At the WC level, trigonal InGaNAs (P3m1) (remark: doubtful: it includes the strain energy of another functional's geometry) shows a ΔH_f of 0.0 eV/atom.